Ag2SnSiS4 (Pmn21), holes
functional: HSE06 + spin-orbit coupling
Seebeck coefficient at 300 K and a carrier concentration of 1e+18 cm⁻³: 593 μV/K
Seebeck coefficient at 300 K and a carrier concentration of 1e+19 cm⁻³: 395 μV/K
Seebeck coefficient at 300 K and a carrier concentration of 1e+20 cm⁻³: 203 μV/K
Seebeck coefficient at 300 K and a carrier concentration of 1e+21 cm⁻³: 49 μV/K

NdPdBi (F-43m), holes
functional: r2SCAN + spin-orbit coupling
remark: The undoped crystal's own electrons and holes change the coefficient by 10 μV/K or more up to 10¹⁹ per cm³ at 300 K, up to 10¹⁹ at 600 K and up to 10²⁰ at 900 K, and the second set's often at heavier doping and lower temperature too. Those values, of which some even have their sign reversed, hang on the gap, and on giving electrons and holes the same relaxation time. In the DFT code and without spin-orbit coupling, HSE06 gives these bands a gap of 0.35 eV
Seebeck coefficient at 300 K and a carrier concentration of 1e+18 cm⁻³: 95 μV/K
Seebeck coefficient at 300 K and a carrier concentration of 1e+19 cm⁻³: 181 μV/K
Seebeck coefficient at 300 K and a carrier concentration of 1e+20 cm⁻³: 66 μV/K

Na2S5 (Pnma), holes
functional: HSE06 + spin-orbit coupling
Seebeck coefficient at 300 K and a carrier concentration of 1e+18 cm⁻³: 638 μV/K
Seebeck coefficient at 300 K and a carrier concentration of 1e+19 cm⁻³: 440 μV/K
Seebeck coefficient at 300 K and a carrier concentration of 1e+20 cm⁻³: 247 μV/K
Seebeck coefficient at 300 K and a carrier concentration of 1e+21 cm⁻³: 76 μV/K

K2AgVS4 (Fddd), electrons
functional: r2SCAN + spin-orbit coupling
remark: The undoped crystal's own electrons and holes change the coefficient by 10 μV/K or more up to 10¹⁸ per cm³ at 900 K, and the second set's often at heavier doping and lower temperature too. Those values hang on the gap, and on giving electrons and holes the same relaxation time. r2SCAN usually makes a gap too narrow. HSE06 gives these bands a gap of 2.31 eV; The electrons are so heavy that they may hop rather than move in bands, which the calculation assumes
Seebeck coefficient at 300 K and a carrier concentration of 1e+18 cm⁻³: -702 μV/K
Seebeck coefficient at 300 K and a carrier concentration of 1e+19 cm⁻³: -504 μV/K
Seebeck coefficient at 300 K and a carrier concentration of 1e+20 cm⁻³: -307 μV/K
Seebeck coefficient at 300 K and a carrier concentration of 1e+21 cm⁻³: -127 μV/K

GaAlAsP (R3m), mobile holes (h⁺)
functional: HSE06 + spin-orbit coupling
Seebeck coefficient at 300 K and a carrier concentration of 1e+18 cm⁻³: 455 μV/K
Seebeck coefficient at 300 K and a carrier concentration of 1e+19 cm⁻³: 271 μV/K
Seebeck coefficient at 300 K and a carrier concentration of 1e+20 cm⁻³: 130 μV/K
Seebeck coefficient at 300 K and a carrier concentration of 1e+21 cm⁻³: 49 μV/K

Rb2Sn2O3 (R-3m), conduction-band electrons
functional: r2SCAN + spin-orbit coupling
Seebeck coefficient at 300 K and a carrier concentration of 1e+18 cm⁻³: -367 μV/K
Seebeck coefficient at 300 K and a carrier concentration of 1e+19 cm⁻³: -186 μV/K
Seebeck coefficient at 300 K and a carrier concentration of 1e+20 cm⁻³: -80 μV/K
Seebeck coefficient at 300 K and a carrier concentration of 1e+21 cm⁻³: -27 μV/K

RbF·H2O (Pnma), mobile holes (h⁺)
functional: r2SCAN + spin-orbit coupling
remark: The holes are so heavy that they may hop rather than move in bands, which the calculation assumes
Seebeck coefficient at 300 K and a carrier concentration of 1e+18 cm⁻³: 815 μV/K
Seebeck coefficient at 300 K and a carrier concentration of 1e+19 cm⁻³: 616 μV/K
Seebeck coefficient at 300 K and a carrier concentration of 1e+20 cm⁻³: 418 μV/K
Seebeck coefficient at 300 K and a carrier concentration of 1e+21 cm⁻³: 221 μV/K

Bi2SnSe4 (R-3m), electrons
functional: r2SCAN + spin-orbit coupling
remark: The undoped crystal's own electrons and holes change the coefficient by 10 μV/K or more up to 10¹⁸ per cm³ at 300 K, up to 10¹⁹ at 600 K and up to 10²⁰ at 900 K, and the second set's often at heavier doping and lower temperature too. Those values, of which some even have their sign reversed, hang on the gap, and on giving electrons and holes the same relaxation time. r2SCAN usually makes a gap too narrow. HSE06 gives these bands a gap of 0.20 eV
Seebeck coefficient at 300 K and a carrier concentration of 1e+18 cm⁻³: -101 μV/K
Seebeck coefficient at 300 K and a carrier concentration of 1e+19 cm⁻³: -108 μV/K
Seebeck coefficient at 300 K and a carrier concentration of 1e+20 cm⁻³: -44 μV/K

Ag2InBS4 (I-4), mobile holes (h⁺)
functional: r2SCAN + spin-orbit coupling
Seebeck coefficient at 300 K and a carrier concentration of 1e+18 cm⁻³: 593 μV/K
Seebeck coefficient at 300 K and a carrier concentration of 1e+19 cm⁻³: 396 μV/K
Seebeck coefficient at 300 K and a carrier concentration of 1e+20 cm⁻³: 212 μV/K
Seebeck coefficient at 300 K and a carrier concentration of 1e+21 cm⁻³: 87 μV/K

Cu2HgO4 (I41/a), mobile holes (h⁺)
functional: r2SCAN + spin-orbit coupling
remark: The undoped crystal's own electrons and holes change the coefficient by 10 μV/K or more up to 10²⁰ per cm³ at 600 K and up to 10²¹ at 900 K, and the second set's often at heavier doping and lower temperature too. Those values, of which some even have their sign reversed, hang on the gap, and on giving electrons and holes the same relaxation time. r2SCAN usually makes a gap too narrow. HSE06 gives these bands a gap of 1.58 eV
Seebeck coefficient at 300 K and a carrier concentration of 1e+18 cm⁻³: 671 μV/K
Seebeck coefficient at 300 K and a carrier concentration of 1e+19 cm⁻³: 477 μV/K
Seebeck coefficient at 300 K and a carrier concentration of 1e+20 cm⁻³: 286 μV/K
Seebeck coefficient at 300 K and a carrier concentration of 1e+21 cm⁻³: 134 μV/K

AsOF (Cc), conduction-band electrons
functional: r2SCAN + spin-orbit coupling
Seebeck coefficient at 300 K and a carrier concentration of 1e+18 cm⁻³: -539 μV/K
Seebeck coefficient at 300 K and a carrier concentration of 1e+19 cm⁻³: -344 μV/K
Seebeck coefficient at 300 K and a carrier concentration of 1e+20 cm⁻³: -179 μV/K
Seebeck coefficient at 300 K and a carrier concentration of 1e+21 cm⁻³: -89 μV/K

CuSe2Cl (P21/c), mobile holes (h⁺)
functional: r2SCAN + spin-orbit coupling
remark: The undoped crystal's own electrons and holes change the coefficient by 10 μV/K or more up to 10¹⁸ per cm³ at 600 K and up to 10¹⁹ at 900 K, and the second set's often at heavier doping and lower temperature too. Those values, of which some even have their sign reversed, hang on the gap, and on giving electrons and holes the same relaxation time. r2SCAN usually makes a gap too narrow. HSE06 gives these bands a gap of 1.52 eV
Seebeck coefficient at 300 K and a carrier concentration of 1e+18 cm⁻³: 631 μV/K
Seebeck coefficient at 300 K and a carrier concentration of 1e+19 cm⁻³: 433 μV/K
Seebeck coefficient at 300 K and a carrier concentration of 1e+20 cm⁻³: 238 μV/K
Seebeck coefficient at 300 K and a carrier concentration of 1e+21 cm⁻³: 87 μV/K